Simulation summary

Calculations on gaseous SnCl4(NCMe) (name: (acetonitrile)tetrachlorotin) with ωB97X-D3(BJ) yield a zero-point vibrational energy (ZPVE) of 1.420 eV.

With ωB97X-D3(BJ), we obtain for gaseous ZrMe⁻ (triplet, anion of: methylzirconium) a zero-point vibrational energy (ZPVE) of 0.872 eV, a lowest harmonic wavenumber ν̃_min of 340 1/cm and a maximum harmonic wavenumber ν̃_max of 3023 1/cm.

Calculations on gaseous TiS (name: titanium monosulfide) with ωB97X-D3(BJ) yield a zero-point vibrational energy (ZPVE) of 0.038 eV and a harmonic wave number ν̃_harm of 607 1/cm.

Calculations on gaseous Ge(NHMe)(NEtMe)⁺ (doublet, cation of: (ethylmethylamido)(methylamido)germanium) with ωB97X-D3(BJ) yield a zero-point vibrational energy (ZPVE) of 4.468 eV.